Calculated properties

reaction of GeCl(OH)$_{3}$ with H$_{2}$O to form Ge(OH)$_{4}$ and HCl in the gas phase / transition-state theory with Eckart tunneling on ωB97M-V//ωB97X-D3(BJ) (remark: this method missed its lab check on rates) / log10 of the rate constant in cm³ molecule⁻¹ s⁻¹ (100 °C, high-pressure limit) -21.2 / log10 of the rate constant in cm³ molecule⁻¹ s⁻¹ (200 °C, high-pressure limit) -19.9 / log10 of the rate constant in cm³ molecule⁻¹ s⁻¹ (300 °C, high-pressure limit) -19.0 / log10 of the rate constant in cm³ molecule⁻¹ s⁻¹ (400 °C, high-pressure limit) -18.3
bimolecular gas-phase exchange Pt(CH$_{3}$)$_{2}$(CO)$_{2}$ + AlH$_{3}$ → PtH(CH$_{3}$)(CO)$_{2}$ + AlH$_{2}$(CH$_{3}$) / transition-state theory with Eckart tunneling on CCSD(T)//ωB97X-D3(BJ) (remark: not checked against measurements; a lower saddle may exist; overstated, as the saddle lies below the reactants; its basis overbinds saddles with such heavy atoms, so the barrier is probably too low) / log10 of the rate constant in cm³ molecule⁻¹ s⁻¹ (100 °C, high-pressure limit) -10.5 / log10 of the rate constant in cm³ molecule⁻¹ s⁻¹ (200 °C, high-pressure limit) -11.2 / log10 of the rate constant in cm³ molecule⁻¹ s⁻¹ (300 °C, high-pressure limit) -11.6 / log10 of the rate constant in cm³ molecule⁻¹ s⁻¹ (400 °C, high-pressure limit) -11.9
reaction of SnCl$_{4}$ with CH$_{3}$CH$_{2}$OH to form Sn(CH$_{3}$CH$_{2}$O)Cl$_{3}$ and HCl in the gas phase / transition-state theory with Eckart tunneling on ωB97M-V//ωB97X-D3(BJ) (remark: this method missed its lab check on rates) / log10 of the rate constant in cm³ molecule⁻¹ s⁻¹ (100 °C, high-pressure limit) -20.6 / log10 of the rate constant in cm³ molecule⁻¹ s⁻¹ (200 °C, high-pressure limit) -19.3 / log10 of the rate constant in cm³ molecule⁻¹ s⁻¹ (300 °C, high-pressure limit) -18.4 / log10 of the rate constant in cm³ molecule⁻¹ s⁻¹ (400 °C, high-pressure limit) -17.8
gas-phase ligand exchange SnCl2 + Si(CH3)3(N(CH3)2) → Sn(N(CH3)2)Cl + SiCl(CH3)3 / transition-state theory with Eckart tunneling on ωB97M-V//ωB97X-D3(BJ) (remark: not checked against measurements) / log10 of the rate constant in cm³ molecule⁻¹ s⁻¹ (100 °C, high-pressure limit) -24.4 / log10 of the rate constant in cm³ molecule⁻¹ s⁻¹ (200 °C, high-pressure limit) -22.8 / log10 of the rate constant in cm³ molecule⁻¹ s⁻¹ (300 °C, high-pressure limit) -21.7 / log10 of the rate constant in cm³ molecule⁻¹ s⁻¹ (400 °C, high-pressure limit) -20.9
metathesis reaction WO2Cl2 + AlH(CH3)2 → WH(O)2Cl + Al(CH3)2Cl in the gas phase / transition-state theory with Eckart tunneling on ωB97M-V//ωB97X-D3(BJ) (remark: not checked against measurements; in ωB97M-V at 300 °C it's limited by collisions, so only an upper bound; overstated, as the saddle lies below the reactants) / log10 of the rate constant in cm³ molecule⁻¹ s⁻¹ (100 °C, high-pressure limit) -9.5 / log10 of the rate constant in cm³ molecule⁻¹ s⁻¹ (200 °C, high-pressure limit) -9.4 / log10 of the rate constant in cm³ molecule⁻¹ s⁻¹ (300 °C, high-pressure limit) -9.4 / log10 of the rate constant in cm³ molecule⁻¹ s⁻¹ (400 °C, high-pressure limit) -9.7
the gas-phase protolysis Mo(NH2)2Cl3 + NH3 → Mo(NH2)3Cl2 + HCl / transition-state theory with Eckart tunneling on CCSD(T)//ωB97X-D3(BJ) (remark: the same calculation in ωB97M-V missed its lab check on rates; its basis overbinds saddles with such heavy atoms, so the barrier is probably too low) / log10 of the rate constant in cm³ molecule⁻¹ s⁻¹ (100 °C, high-pressure limit) -15.3 / log10 of the rate constant in cm³ molecule⁻¹ s⁻¹ (200 °C, high-pressure limit) -14.9 / log10 of the rate constant in cm³ molecule⁻¹ s⁻¹ (300 °C, high-pressure limit) -14.7 / log10 of the rate constant in cm³ molecule⁻¹ s⁻¹ (400 °C, high-pressure limit) -14.5
the gas-phase protolysis MoO2F2 + (CH3)3CNH2 → MoO2((CH3)3CNH)F + HF / transition-state theory with Eckart tunneling on r2SCAN-D4//ωB97X-D3(BJ) (remark: the same calculation in ωB97M-V missed its lab check on rates) / log10 of the rate constant in cm³ molecule⁻¹ s⁻¹ (100 °C, high-pressure limit) -17.7 / log10 of the rate constant in cm³ molecule⁻¹ s⁻¹ (200 °C, high-pressure limit) -17.2 / log10 of the rate constant in cm³ molecule⁻¹ s⁻¹ (300 °C, high-pressure limit) -16.9 / log10 of the rate constant in cm³ molecule⁻¹ s⁻¹ (400 °C, high-pressure limit) -16.6
reaction of TaH$_{3}$(CH$_{3}$O)$_{2}$ with H$_{2}$ to form TaH$_{4}$(CH$_{3}$O) and CH$_{3}$OH in the gas phase / transition-state theory with Eckart tunneling on PW6B95-D3(BJ)//ωB97X-D3(BJ) (remark: the same calculation in ωB97M-V missed its lab check on rates) / log10 of the rate constant in cm³ molecule⁻¹ s⁻¹ (100 °C, high-pressure limit) -35.5 / log10 of the rate constant in cm³ molecule⁻¹ s⁻¹ (200 °C, high-pressure limit) -29.4 / log10 of the rate constant in cm³ molecule⁻¹ s⁻¹ (300 °C, high-pressure limit) -25.9 / log10 of the rate constant in cm³ molecule⁻¹ s⁻¹ (400 °C, high-pressure limit) -23.6
Rh(CH$_{2}$CHCH$_{2}$)(CO)$_{2}$ + SiH$_{4}$ → RhH(CH$_{2}$CHCH$_{2}$)(SiH$_{3}$)(CO)$_{2}$ (gas phase, oxidative addition) / transition-state theory with Eckart tunneling on r2SCAN-D4//ωB97X-D3(BJ) (remark: the same calculation in ωB97M-V missed its lab check on rates; a lower saddle may exist; part of the path wasn't followed, so the barrier may be higher; may be far slower at low pressure) / log10 of the rate constant in cm³ molecule⁻¹ s⁻¹ (100 °C, high-pressure limit) -14.0 / log10 of the rate constant in cm³ molecule⁻¹ s⁻¹ (200 °C, high-pressure limit) -13.9 / log10 of the rate constant in cm³ molecule⁻¹ s⁻¹ (300 °C, high-pressure limit) -13.8 / log10 of the rate constant in cm³ molecule⁻¹ s⁻¹ (400 °C, high-pressure limit) -13.7
gas-phase addition Mo((CH3)3CN)2Cl2 + BCl3 → Mo(BCl2NC(CH3)3)((CH3)3CN)Cl3 / transition-state theory with Eckart tunneling on PW6B95-D3(BJ)//ωB97X-D3(BJ) (remark: not checked against measurements; may be far slower at low pressure) / log10 of the rate constant in cm³ molecule⁻¹ s⁻¹ (100 °C, high-pressure limit) -17.8 / log10 of the rate constant in cm³ molecule⁻¹ s⁻¹ (200 °C, high-pressure limit) -17.5 / log10 of the rate constant in cm³ molecule⁻¹ s⁻¹ (300 °C, high-pressure limit) -17.2 / log10 of the rate constant in cm³ molecule⁻¹ s⁻¹ (400 °C, high-pressure limit) -17.0
reaction of Ti(OH)I$_{3}$ with H$_{2}$O to form Ti(OH)$_{2}$I$_{2}$ and HI in the gas phase / transition-state theory with Eckart tunneling on r2SCAN-D4//ωB97X-D3(BJ) (remark: the same calculation in ωB97M-V missed its lab check on rates; a structure keeps a stray imaginary mode) / log10 of the rate constant in cm³ molecule⁻¹ s⁻¹ (100 °C, high-pressure limit) -16.2 / log10 of the rate constant in cm³ molecule⁻¹ s⁻¹ (200 °C, high-pressure limit) -15.6 / log10 of the rate constant in cm³ molecule⁻¹ s⁻¹ (300 °C, high-pressure limit) -15.2 / log10 of the rate constant in cm³ molecule⁻¹ s⁻¹ (400 °C, high-pressure limit) -14.8
bimolecular gas-phase exchange WOF$_{4}$ + SiCl(CH$_{3}$)$_{3}$ → WOClF$_{3}$ + SiF(CH$_{3}$)$_{3}$ / transition-state theory with Eckart tunneling on PW6B95-D3(BJ)//ωB97X-D3(BJ) (remark: not checked against measurements) / log10 of the rate constant in cm³ molecule⁻¹ s⁻¹ (100 °C, high-pressure limit) -23.1 / log10 of the rate constant in cm³ molecule⁻¹ s⁻¹ (200 °C, high-pressure limit) -21.4 / log10 of the rate constant in cm³ molecule⁻¹ s⁻¹ (300 °C, high-pressure limit) -20.3 / log10 of the rate constant in cm³ molecule⁻¹ s⁻¹ (400 °C, high-pressure limit) -19.5
the gas-phase protolysis Hf(OH)3I + H2O → Hf(OH)4 + HI / transition-state theory with Eckart tunneling on r2SCAN-D4//ωB97X-D3(BJ) (remark: the same calculation in ωB97M-V missed its lab check on rates) / log10 of the rate constant in cm³ molecule⁻¹ s⁻¹ (100 °C, high-pressure limit) -14.9 / log10 of the rate constant in cm³ molecule⁻¹ s⁻¹ (200 °C, high-pressure limit) -14.5 / log10 of the rate constant in cm³ molecule⁻¹ s⁻¹ (300 °C, high-pressure limit) -14.2 / log10 of the rate constant in cm³ molecule⁻¹ s⁻¹ (400 °C, high-pressure limit) -14.0
gas-phase reaction Mo(MeCp)(CO)(NO) + Si(CH3)(OSiH3)3 → Mo(Si(OSiH3)3)(MeCp)(CH3)(CO)(NO), second reactant: a molecular model of a methyl; surface modeled: a low-k organosilicate / transition-state theory with Eckart tunneling on PBE0-D3(BJ)//ωB97X-D3(BJ) (remark: not checked against measurements; part of the path wasn't followed, so the barrier may be higher; overstated, as the saddle lies below the reactants; the pair may be trapped as a complex) / log10 of the rate constant in cm³ molecule⁻¹ s⁻¹ (100 °C, high-pressure limit) -15.8 / log10 of the rate constant in cm³ molecule⁻¹ s⁻¹ (200 °C, high-pressure limit) -16.1 / log10 of the rate constant in cm³ molecule⁻¹ s⁻¹ (300 °C, high-pressure limit) -16.3 / log10 of the rate constant in cm³ molecule⁻¹ s⁻¹ (400 °C, high-pressure limit) -16.3
bimolecular gas-phase exchange HfCl$_{4}$ + In(CH$_{3}$)$_{3}$ → Hf(CH$_{3}$)Cl$_{3}$ + In(CH$_{3}$)$_{2}$Cl / transition-state theory with Eckart tunneling on r2SCAN-D4//ωB97X-D3(BJ) (remark: not checked against measurements; overstated, as the saddle lies below the reactants) / log10 of the rate constant in cm³ molecule⁻¹ s⁻¹ (100 °C, high-pressure limit) -13.1 / log10 of the rate constant in cm³ molecule⁻¹ s⁻¹ (200 °C, high-pressure limit) -13.5 / log10 of the rate constant in cm³ molecule⁻¹ s⁻¹ (300 °C, high-pressure limit) -13.7 / log10 of the rate constant in cm³ molecule⁻¹ s⁻¹ (400 °C, high-pressure limit) -13.8
vapor-phase protolysis VOCl$_{3}$ + (CH$_{3}$)$_{3}$CNH$_{2}$ -> VO((CH$_{3}$)$_{3}$CNH)Cl$_{2}$ + HCl / transition-state theory with Eckart tunneling on r2SCAN-D4//ωB97X-D3(BJ) (remark: the same calculation in ωB97M-V missed its lab check on rates) / log10 of the rate constant in cm³ molecule⁻¹ s⁻¹ (100 °C, high-pressure limit) -19.7 / log10 of the rate constant in cm³ molecule⁻¹ s⁻¹ (200 °C, high-pressure limit) -18.8 / log10 of the rate constant in cm³ molecule⁻¹ s⁻¹ (300 °C, high-pressure limit) -18.2 / log10 of the rate constant in cm³ molecule⁻¹ s⁻¹ (400 °C, high-pressure limit) -17.7
gas-phase oxidative addition Rh(C2H4)Cp + SiHCl3 → RhH(SiCl3)(C2H4)Cp / transition-state theory with Eckart tunneling on r2SCAN-D4//ωB97X-D3(BJ) (remark: the same calculation in ωB97M-V missed its lab check on rates; overstated, as the saddle lies below the reactants; may be far slower at low pressure) / log10 of the rate constant in cm³ molecule⁻¹ s⁻¹ (100 °C, high-pressure limit) -11.6 / log10 of the rate constant in cm³ molecule⁻¹ s⁻¹ (200 °C, high-pressure limit) -12.4 / log10 of the rate constant in cm³ molecule⁻¹ s⁻¹ (300 °C, high-pressure limit) -12.9 / log10 of the rate constant in cm³ molecule⁻¹ s⁻¹ (400 °C, high-pressure limit) -13.3
the gas-phase ligand exchange SiHI2CH3 + Al(CH3)3 → SiI2(CH3)2 + AlH(CH3)2 / transition-state theory with Eckart tunneling on PW6B95-D3(BJ)//ωB97X-D3(BJ) (remark: not checked against measurements) / log10 of the rate constant in cm³ molecule⁻¹ s⁻¹ (100 °C, high-pressure limit) -26.1 / log10 of the rate constant in cm³ molecule⁻¹ s⁻¹ (200 °C, high-pressure limit) -24.0 / log10 of the rate constant in cm³ molecule⁻¹ s⁻¹ (300 °C, high-pressure limit) -22.5 / log10 of the rate constant in cm³ molecule⁻¹ s⁻¹ (400 °C, high-pressure limit) -21.5
the gas-phase protolysis SiH2F2 + H2 → SiH3F + HF / transition-state theory with Eckart tunneling on PBE0-D3(BJ)//ωB97X-D3(BJ) (remark: the same calculation in ωB97M-V missed its lab check on rates) / log10 of the rate constant in cm³ molecule⁻¹ s⁻¹ (100 °C, high-pressure limit) -43.8 / log10 of the rate constant in cm³ molecule⁻¹ s⁻¹ (200 °C, high-pressure limit) -37.0 / log10 of the rate constant in cm³ molecule⁻¹ s⁻¹ (300 °C, high-pressure limit) -32.6 / log10 of the rate constant in cm³ molecule⁻¹ s⁻¹ (400 °C, high-pressure limit) -29.5
bimolecular gas-phase exchange Sn(C$_{2}$H$_{5}$)Cl$_{3}$ + Zn(C$_{2}$H$_{5}$)$_{2}$ → Sn(C$_{2}$H$_{5}$)$_{2}$Cl$_{2}$ + Zn(C$_{2}$H$_{5}$)Cl / transition-state theory with Eckart tunneling on ωB97M-V//ωB97X-D3(BJ) (remark: not checked against measurements) / log10 of the rate constant in cm³ molecule⁻¹ s⁻¹ (100 °C, high-pressure limit) -19.9 / log10 of the rate constant in cm³ molecule⁻¹ s⁻¹ (200 °C, high-pressure limit) -19.2 / log10 of the rate constant in cm³ molecule⁻¹ s⁻¹ (300 °C, high-pressure limit) -18.7 / log10 of the rate constant in cm³ molecule⁻¹ s⁻¹ (400 °C, high-pressure limit) -18.3
reaction of AlH(CH$_{3}$)Cl with HCl to form AlHCl$_{2}$ and CH$_{4}$ in the gas phase / transition-state theory with Eckart tunneling on ωB97M-V//ωB97X-D3(BJ) (remark: this method missed its lab check on rates) / log10 of the rate constant in cm³ molecule⁻¹ s⁻¹ (100 °C, high-pressure limit) -15.1 / log10 of the rate constant in cm³ molecule⁻¹ s⁻¹ (200 °C, high-pressure limit) -14.7 / log10 of the rate constant in cm³ molecule⁻¹ s⁻¹ (300 °C, high-pressure limit) -14.4 / log10 of the rate constant in cm³ molecule⁻¹ s⁻¹ (400 °C, high-pressure limit) -14.1
gas-phase protolysis Pt(CH3)3Cp + HI → Pt(CH3)3I + CpH / transition-state theory with Eckart tunneling on r2SCAN-D4//ωB97X-D3(BJ) (remark: the same calculation in ωB97M-V missed its lab check on rates) / log10 of the rate constant in cm³ molecule⁻¹ s⁻¹ (100 °C, high-pressure limit) -21.0 / log10 of the rate constant in cm³ molecule⁻¹ s⁻¹ (200 °C, high-pressure limit) -19.5 / log10 of the rate constant in cm³ molecule⁻¹ s⁻¹ (300 °C, high-pressure limit) -18.6 / log10 of the rate constant in cm³ molecule⁻¹ s⁻¹ (400 °C, high-pressure limit) -17.9
gas-phase ligand exchange Ti(CH3)Cl3 + Al(N(CH3)2)3 → Ti(N(CH3)2)Cl3 + Al(N(CH3)2)2(CH3) / transition-state theory with Eckart tunneling on PBE0-D3(BJ)//ωB97X-D3(BJ) (remark: not checked against measurements; overstated, as the saddle lies below the reactants; the pair may be trapped as a complex) / log10 of the rate constant in cm³ molecule⁻¹ s⁻¹ (100 °C, high-pressure limit) -15.5 / log10 of the rate constant in cm³ molecule⁻¹ s⁻¹ (200 °C, high-pressure limit) -15.9 / log10 of the rate constant in cm³ molecule⁻¹ s⁻¹ (300 °C, high-pressure limit) -16.1 / log10 of the rate constant in cm³ molecule⁻¹ s⁻¹ (400 °C, high-pressure limit) -16.2
gas-phase abstraction by atomic O from Cu(iPr-amd), giving Cu(CH$_{3}$CH(CH$_{3}$)NC(CH$_{3}$)NC(CH$_{3}$)CH$_{3}$) and OH, iPr-amd: N,N'-diisopropylacetamidinate / transition-state theory with Eckart tunneling on ωB97M-V//ωB97X-D3(BJ) (remark: not checked against measurements; in ωB97M-V at 300 °C it's limited by collisions, so only an upper bound; overstated, as the saddle lies below the reactants; the pair may be trapped as a complex) / log10 of the rate constant in cm³ molecule⁻¹ s⁻¹ (100 °C, high-pressure limit) -9.2 / log10 of the rate constant in cm³ molecule⁻¹ s⁻¹ (200 °C, high-pressure limit) -9.2 / log10 of the rate constant in cm³ molecule⁻¹ s⁻¹ (300 °C, high-pressure limit) -9.1 / log10 of the rate constant in cm³ molecule⁻¹ s⁻¹ (400 °C, high-pressure limit) -9.1
reaction of Ti(OH)Br$_{3}$ with H$_{2}$O to form Ti(OH)$_{2}$Br$_{2}$ and HBr in the gas phase / transition-state theory with Eckart tunneling on ωB97M-V//ωB97X-D3(BJ) (remark: this method missed its lab check on rates) / log10 of the rate constant in cm³ molecule⁻¹ s⁻¹ (100 °C, high-pressure limit) -18.8 / log10 of the rate constant in cm³ molecule⁻¹ s⁻¹ (200 °C, high-pressure limit) -17.7 / log10 of the rate constant in cm³ molecule⁻¹ s⁻¹ (300 °C, high-pressure limit) -17.0 / log10 of the rate constant in cm³ molecule⁻¹ s⁻¹ (400 °C, high-pressure limit) -16.4
gas-phase protolysis Rh(EtCp)(CO)2 + HCl → RhCl(CO)$_{2}$ + EtCpH, EtCpH: 1-ethylcyclopentadiene / transition-state theory with Eckart tunneling on PBE0-D3(BJ)//ωB97X-D3(BJ) (remark: the same calculation in ωB97M-V missed its lab check on rates) / log10 of the rate constant in cm³ molecule⁻¹ s⁻¹ (100 °C, high-pressure limit) -25.9 / log10 of the rate constant in cm³ molecule⁻¹ s⁻¹ (200 °C, high-pressure limit) -23.3 / log10 of the rate constant in cm³ molecule⁻¹ s⁻¹ (300 °C, high-pressure limit) -21.6 / log10 of the rate constant in cm³ molecule⁻¹ s⁻¹ (400 °C, high-pressure limit) -20.3
the gas-phase abstraction Rh(C2H4)2(acac) + Br → Rh(CH3C(O)CHC(CH2)O)(C2H4)2 + HBr, acac: acetylacetonate / transition-state theory with Eckart tunneling on r2SCAN-D4//ωB97X-D3(BJ) (remark: not checked against measurements; the pair may be trapped as a complex) / log10 of the rate constant in cm³ molecule⁻¹ s⁻¹ (100 °C, high-pressure limit) -11.0 / log10 of the rate constant in cm³ molecule⁻¹ s⁻¹ (200 °C, high-pressure limit) -11.1 / log10 of the rate constant in cm³ molecule⁻¹ s⁻¹ (300 °C, high-pressure limit) -11.2 / log10 of the rate constant in cm³ molecule⁻¹ s⁻¹ (400 °C, high-pressure limit) -11.2
CpTa(CO)4 + CH$_{3}$OH gas-phase protolysis to Ta(CH$_{3}$O)(CO)$_{4}$ + CpH / transition-state theory with Eckart tunneling on r2SCAN-D4//ωB97X-D3(BJ) (remark: the same calculation in ωB97M-V missed its lab check on rates) / log10 of the rate constant in cm³ molecule⁻¹ s⁻¹ (100 °C, high-pressure limit) -26.9 / log10 of the rate constant in cm³ molecule⁻¹ s⁻¹ (200 °C, high-pressure limit) -24.3 / log10 of the rate constant in cm³ molecule⁻¹ s⁻¹ (300 °C, high-pressure limit) -22.6 / log10 of the rate constant in cm³ molecule⁻¹ s⁻¹ (400 °C, high-pressure limit) -21.4
RuF4 + CH3F abstraction channel of the gas-phase RuF5 + CH3 reaction / transition-state theory with Eckart tunneling on PBE0-D3(BJ)//ωB97X-D3(BJ) (remark: not checked against measurements; overstated, as the saddle lies below the reactants) / log10 of the rate constant in cm³ molecule⁻¹ s⁻¹ (100 °C, high-pressure limit) -10.7 / log10 of the rate constant in cm³ molecule⁻¹ s⁻¹ (200 °C, high-pressure limit) -11.2 / log10 of the rate constant in cm³ molecule⁻¹ s⁻¹ (300 °C, high-pressure limit) -11.5 / log10 of the rate constant in cm³ molecule⁻¹ s⁻¹ (400 °C, high-pressure limit) -11.7
gas-phase ligand exchange Cu(P(CH3)3)Cp + Al(CH3)3 → Cu(P(CH3)3)(CH3) + Al(CH3)2Cp / transition-state theory with Eckart tunneling on ωB97M-V//ωB97X-D3(BJ) (remark: not checked against measurements; in ωB97M-V at 300 °C it's limited by the products' separation, so only an upper bound; overstated, as the saddle lies below the reactants) / log10 of the rate constant in cm³ molecule⁻¹ s⁻¹ (100 °C, high-pressure limit) -18.2 / log10 of the rate constant in cm³ molecule⁻¹ s⁻¹ (200 °C, high-pressure limit) -16.3 / log10 of the rate constant in cm³ molecule⁻¹ s⁻¹ (300 °C, high-pressure limit) -15.1 / log10 of the rate constant in cm³ molecule⁻¹ s⁻¹ (400 °C, high-pressure limit) -14.3
reaction of NbClF$_{4}$ with HCl to form NbCl$_{2}$F$_{3}$ and HF in the gas phase / transition-state theory with Eckart tunneling on PW6B95-D3(BJ)//ωB97X-D3(BJ) (remark: the same calculation in ωB97M-V missed its lab check on rates) / log10 of the rate constant in cm³ molecule⁻¹ s⁻¹ (100 °C, high-pressure limit) -17.9 / log10 of the rate constant in cm³ molecule⁻¹ s⁻¹ (200 °C, high-pressure limit) -16.9 / log10 of the rate constant in cm³ molecule⁻¹ s⁻¹ (300 °C, high-pressure limit) -16.3 / log10 of the rate constant in cm³ molecule⁻¹ s⁻¹ (400 °C, high-pressure limit) -15.8
reaction of TaHCl$_{4}$ with H$_{2}$ to form TaH$_{2}$Cl$_{3}$ and HCl in the gas phase / transition-state theory with Eckart tunneling on r2SCAN-D4//ωB97X-D3(BJ) (remark: the same calculation in ωB97M-V missed its lab check on rates) / log10 of the rate constant in cm³ molecule⁻¹ s⁻¹ (100 °C, high-pressure limit) -30.8 / log10 of the rate constant in cm³ molecule⁻¹ s⁻¹ (200 °C, high-pressure limit) -26.8 / log10 of the rate constant in cm³ molecule⁻¹ s⁻¹ (300 °C, high-pressure limit) -24.1 / log10 of the rate constant in cm³ molecule⁻¹ s⁻¹ (400 °C, high-pressure limit) -22.2